| crystal | system | functional | remark | result |
|---|---|---|---|---|
| Si(100)-(2×1), with one Br on each dimer atom | one impact of a neutral 25 eV Kr atom, incident along the normal, aimed at a point 0.1 Å from the highest Si atom, on a line that passes 0.77 Å from Br 2.1 Å above the top and 0.10 Å from Si at the top, slab at 0 K, depths below the host's highest atom, negative above it | r²SCAN molecular dynamics | one trajectory, not a mean | distance from the projectile to its nearest atom (at 1.3 fs) 3.98 Å; distance from the projectile to its nearest atom (at 9.8 fs) 3.35 Å; distance from the projectile to its nearest atom (at 18.4 fs) 2.73 Å; distance from the projectile to its nearest atom (at 27.3 fs) 2.15 Å; distance from the projectile to its nearest atom (at 38.4 fs) 1.85 Å; distance from the projectile to its nearest atom (at 41.3 fs) 1.91 Å |
| monoclinic HfO$_{2}$($\bar{1}$11) after fluorination to a coverage of 18.3 F/nm² | one impact of a neutral 50 eV Ar atom, perpendicular incidence, target point 0.1 Å from the highest Hf, line 0.54 Å from F lying 1.8 Å above the top and 0.10 Å from Hf lying at the top, substrate at 0 K, depth zero at the host's highest atom and negative above it | r²SCAN molecular dynamics | one trajectory, not a mean | distance from the projectile to its nearest atom (at 0.8 fs) 3.22 Å; distance from the projectile to its nearest atom (at 5 fs) 2.58 Å; distance from the projectile to its nearest atom (at 9.2 fs) 1.96 Å; distance from the projectile to its nearest atom (at 13.7 fs) 1.46 Å; distance from the projectile to its nearest atom (at 16.8 fs) 1.38 Å; distance from the projectile to its nearest atom (at 20.1 fs) 1.63 Å |
| clean W(110) | one impact of a neutral 50 eV Ar atom, approach at 30° from perpendicular, extrapolated incoming path passing two first-layer W atoms at 1.73 and 0.96 Å, target temperature 0 K, depth increasing inward from the highest host atom | r²SCAN molecular dynamics | one trajectory, not a mean | distance from the projectile to its nearest atom (at 26.8 fs) 1.52 Å; distance from the projectile to its nearest atom (at 29.2 fs) 1.44 Å; distance from the projectile to its nearest atom (at 43 fs) 1.99 Å; distance from the projectile to its nearest atom (at 57.1 fs) 2.28 Å; distance from the projectile to its nearest atom (at 77 fs) 3.64 Å; distance from the projectile to its nearest atom (at 90.1 fs) 4.78 Å |
| bare Si$_{0.5}$Ge$_{0.5}$(100)-p(2×2) with asymmetric dimers | one impact of a neutral 50 eV Ar atom, incident at 55° from the normal, on a line that passes 0.66 Å from Si 3.0 Å below the top and 1.91 Å from Si 1.8 Å below the top, slab at 0 K, depths below the host's highest atom, negative above it | r²SCAN molecular dynamics | one trajectory, not a mean | distance from the projectile to its nearest atom (at 0.8 fs) 3.81 Å; distance from the projectile to its nearest atom (at 5 fs) 3.55 Å; distance from the projectile to its nearest atom (at 9.2 fs) 3.40 Å; distance from the projectile to its nearest atom (at 13.4 fs) 3.02 Å; distance from the projectile to its nearest atom (at 17.6 fs) 2.65 Å; distance from the projectile to its nearest atom (at 21.8 fs) 2.42 Å |
| initially bare Cu(111) after adding 9.1 Cl per nm² | one impact of a neutral 15 eV Ar atom, incident along the normal, aimed at a point 0.1 Å from the highest atom, which is Cl, on a line that passes 0.11 Å from Cl 1.6 Å above the top and 1.10 Å from Cu 0.4 Å below the top, slab at 0 K, depths below the host's highest atom, negative above it | r²SCAN molecular dynamics | one trajectory, not a mean | distance from the projectile to its nearest atom (at 92 fs) 3.30 Å; distance from the projectile to its nearest atom (at 118.8 fs) 3.95 Å |
| amorphous SiO$_{2}$ slab bearing 1.4 free OH groups per square nanometer | one impact of a neutral 50 eV Ar atom, tilted 75° from normal incidence, impact parameter 1.09 Å relative to O 0.7 Å under the top and 0.87 Å relative to Si 1.7 Å under the top, 0 K, depth referenced to the highest host atom (negative above) | r²SCAN molecular dynamics | one trajectory, not a mean; a learned potential made the glass | distance from the projectile to its nearest atom (at 25.9 fs) 3.07 Å; distance from the projectile to its nearest atom (at 30.1 fs) 2.83 Å; distance from the projectile to its nearest atom (at 55.2 fs) 3.30 Å; distance from the projectile to its nearest atom (at 80.3 fs) 2.68 Å; distance from the projectile to its nearest atom (at 102.3 fs) 1.50 Å; distance from the projectile to its nearest atom (at 139 fs) 3.63 Å |